According to DFT (r2SCAN), V$_{4}$GaSiC$_{2}$ (No. 187) has a lightness in the CIE L*a*b* color space of 74, a CIE a* of 1, a b* of -2 and a chroma C* of 3. At the DFT (r2SCAN) level, Ti$_{3}$SnC (No. 63) shows a lightness in the CIE L*a*b* color space of 74, a CIE a* of -3, a b* of 0.00 and a chroma C* of 3. At the DFT (r2SCAN) level, PdAgAu (C2/m) shows a lightness in the CIE L*a*b* color space of 82, a CIE a* of 0.00, a b* of 5 and a chroma C* of 5. According to DFT (r2SCAN), Hf2Fe2Al (Cmmm) has a lightness in the CIE L*a*b* color space of 80, a CIE a* of -3, a b* of 2 and a chroma C* of 4. According to DFT (r2SCAN), Rh$_{5}$InGa$_{4}$ (No. 123) has a lightness in the CIE L*a*b* color space of 74, a CIE a* of -1, a b* of 1 and a chroma C* of 2. According to r²SCAN+rVV10, CuHg$_{2}$GaSe$_{4}$ (No. 121) has a lightness in the CIE L*a*b* color space of 63, a CIE a* of 2, a b* of 7 and a chroma C* of 8. At the DFT (r2SCAN) level, CaMg3Pt (P21/m) shows a lightness in the CIE L*a*b* color space of 88, a CIE a* of 1, a b* of 5 and a chroma C* of 5. At the DFT (r2SCAN) level, Sc$_{8}$Sb$_{3}$PTe$_{4}$ (No. 166) shows a lightness in the CIE L*a*b* color space of 65, a CIE a* of 2, a b* of 0.00 and a chroma C* of 2. At the DFT (r2SCAN) level, CaRuSi (No. 129) shows a lightness in the CIE L*a*b* color space of 71, a CIE a* of -6, a b* of 7 and a chroma C* of 9. At the r²SCAN+rVV10 level, La2InBi5 (Cmmm) shows a lightness in the CIE L*a*b* color space of 84, a CIE a* of 0.00, a b* of 2 and a chroma C* of 2. According to DFT (r2SCAN), Sr2IrZn (Amm2) has a lightness in the CIE L*a*b* color space of 75, a CIE a* of -1, a b* of 3 and a chroma C* of 3. According to DFT (r2SCAN), LaCu$_{2}$SnN (No. 63) has a lightness in the CIE L*a*b* color space of 73, a CIE a* of -1, a b* of 2 and a chroma C* of 2. According to DFT (r2SCAN), Ni4PtGa3 (Pmma) has a lightness in the CIE L*a*b* color space of 80, a CIE a* of 1, a b* of 9 and a chroma C* of 9. At the DFT (r2SCAN) level, ScMgCu2Ga2 (P-3m1) shows a lightness in the CIE L*a*b* color space of 75, a CIE a* of 6, a b* of 2 and a chroma C* of 6. According to DFT (r2SCAN), Sc$_{2}$Fe$_{3}$Ru (No. 166) has a lightness in the CIE L*a*b* color space of 80, a CIE a* of 4, a b* of 2 and a chroma C* of 4. At the DFT (r2SCAN) level, YInSi (No. 63) shows a lightness in the CIE L*a*b* color space of 80, a CIE a* of 0.00, a b* of 4 and a chroma C* of 4. At the DFT (r2SCAN) level, RuIr$_{3}$ (No. 139) shows a lightness in the CIE L*a*b* color space of 89, a CIE a* of 1, a b* of 0.00 and a chroma C* of 1. At the DFT (r2SCAN) level, Sc5Ni4Zn (P4/mmm) shows a lightness in the CIE L*a*b* color space of 65, a CIE a* of 3, a b* of -4 and a chroma C* of 5. At the DFT (r2SCAN) level, Ca$_{4}$Rh$_{9}$Ga$_{5}$ (No. 166) shows a lightness in the CIE L*a*b* color space of 84, a CIE a* of -4, a b* of 5 and a chroma C* of 7. At the DFT (r2SCAN) level, Sr$_{3}$Rh$_{2}$Sn$_{4}$ (No. 12) shows a lightness in the CIE L*a*b* color space of 73, a CIE a* of 0.00, a b* of 5 and a chroma C* of 5. At the r²SCAN+rVV10 level, Ba$_{4}$BiTe$_{3}$ (No. 221) shows a lightness in the CIE L*a*b* color space of 52, a CIE a* of -1, a b* of -5 and a chroma C* of 5. At the r²SCAN+rVV10 level, FrIrCl$_{6}$ (No. 166) shows a lightness in the CIE L*a*b* color space of 28, a CIE a* of 3, a b* of -18 and a chroma C* of 19. At the DFT (r2SCAN) level, Ti$_{4}$Sn$_{2}$CN (No. 164) shows a lightness in the CIE L*a*b* color space of 76, a CIE a* of -1, a b* of 4 and a chroma C* of 4. At the DFT (r2SCAN) level, BaMg2GaSi (I4mm) shows a lightness in the CIE L*a*b* color space of 74, a CIE a* of 6, a b* of -2 and a chroma C* of 6.